We ran DFT-PBE on AlCoBi2O6 (P4/mmm) and found that its magnetization M is 0.1 Bohr magnetons per atom.
We ran PBE+U on Al5Eu3Gd2 (Pmmn) and found that its magnetization M is 3.7 Bohr magnetons per atom.
When spinel Co2CuO4 ((001) biaxial strain, ε = +1.6%) is calculated with PBE+U (remark: doubtful: the cells may be in different spin or electronic states, so their differences needn't come from the stated change), the magnetization M is 1.0 Bohr magnetons per atom.
When SrCaFe2O6 (P4/mmm) (+1.5% biaxial strain in the (100) plane) is calculated with DFT-PBE, the magnetization M is 0.7 Bohr magnetons per atom.
We ran DFT-r2SCAN on KRb3Ni2O4 (Amm2) (+2.4% biaxial strain in the (001) plane) and found that its magnetization M is 0.4 Bohr magnetons per atom.
When CoLiF4 (P2_1/c) (under uniaxial strain of +2% in the [100] direction, other dimensions fixed) is calculated with DFT-PBE (remark: not the ground state), the magnetization M is 0.7 Bohr magnetons per atom.
We ran DFT-r2SCAN on Pt5Pd4Fe2Mn (Pmm2) (under uniaxial strain of +2% in the [010] direction, other dimensions fixed) and found that its magnetization M is 1.2 Bohr magnetons per atom.
When NiPdCoMn (Pmm2) (ε_biax = +2.25% in the (100) plane, all other strains zero) is calculated with DFT-PBEsol, the magnetization M is 1.6 Bohr magnetons per atom.
When TiCrCN (Cm) (P = 1.5 GPa) is calculated with DFT-PBEsol, the magnetization M is 0.0 Bohr magnetons per atom.
When VW2N3 (C2/m) is calculated with DFT-PBE, the magnetization M is 0.0 Bohr magnetons per atom.
When ilmenite-type TiMnO3 (ε_biax = -4.5% in the (0001) plane, all other strains zero) is calculated with DFT-r2SCAN, the magnetization M is 0.0 Bohr magnetons per atom.
We ran PW91 on Ni7FeMn6 (P4/mmm) and found that its magnetization M is 2.2 Bohr magnetons per atom.
When Pd9Fe2Mn (P4/mmm) (at the lattice parameters of MnFe2Ni9) is calculated with AM05, the magnetization M is 1.0 Bohr magnetons per atom.
When Ga10Co2OsSc2 (P4/mbm) is calculated with DFT-PBE, the magnetization M is 0.0 Bohr magnetons per atom.
When CoCu (P-6m2) is calculated with DFT-PBEsol (remark: doubtful), the magnetization M is 0.8 Bohr magnetons per atom.
We ran DFT-PBEsol on NiCo2FeB2 (Cm) (shear strain of +2.4% between the [010] and [100] directions) and found that its magnetization M is 0.6 Bohr magnetons per atom.
When Fe2BiLaO6 (R32) is calculated with DFT-PBE, the magnetization M is 0.7 Bohr magnetons per atom.
When Ni6CoMn (C2/m) ((001) biaxial strain, ε = +1%) is calculated with DFT-PBEsol, the magnetization M is 1.1 Bohr magnetons per atom.
When MnTe (P6_3/mmc) ((11-20) biaxial strain, ε = +2%) is calculated with DFT-PBE, the magnetization M is 0.0 Bohr magnetons per atom.
When Pd3Fe2Mn (P4/mmm) is calculated with DFT-PBE (remark: doubtful), the magnetization M is 1.8 Bohr magnetons per atom.
When MnLiNaF4 (P4_122) is calculated with PBE+U, the magnetization M is 0.0 Bohr magnetons per atom.
When NiCo4Rh2 (Imm2) is calculated with DFT-PBE, the magnetization M is 1.2 Bohr magnetons per atom.
We ran DFT-PBE on HgCr2S4 (Fd-3m) (+1% uniaxial strain along [001]) and found that its magnetization M is 0.9 Bohr magnetons per atom. Experimentally, unstrained HgCr2S4 (spinel, Fd-3m) has a saturation moment per atom of 0.78 μB (in a saturating field, metamagnetic, spiral order in zero field).
When MnSiN2 (Pna2_1) is calculated with DFT (LDA), the magnetization M is 0.0 Bohr magnetons per atom.
When NiFeB2 (Amm2) is calculated with WC, the magnetization M is 0.2 Bohr magnetons per atom.
When Ni5Co4Fe2Mn (Pmm2) is calculated with DFT-PBE, the magnetization M is 1.5 Bohr magnetons per atom.
We ran rSCAN on MnSr2O3Cl (P4/nmm) (FM ordering) and found that its magnetization M is 0.6 Bohr magnetons per atom.
When Co3Fe4Mn (Pm) is calculated with DFT (LDA), the magnetization M is 2.1 Bohr magnetons per atom.
We ran PBE+U on AgNiAsO4 (Cmcm) and found that its magnetization M is 0.0 Bohr magnetons per atom.
When SnCoCuAg (F-43m) (at the lattice parameters of AgCuAuSn) is calculated with DFT (LDA), the magnetization M is 0.2 Bohr magnetons per atom.
When MnFePtPd (Pmmm) (on the lattice of MnFePtNi) is calculated with DFT-PBEsol, the magnetization M is 0.0 Bohr magnetons per atom.
When Bh PtCo is calculated with DFT-r2SCAN, the magnetization M is 1.1 Bohr magnetons per atom. When PtCo (tetragonal, P4/mmm) is measured, the saturation moment per atom is 1.18 μB.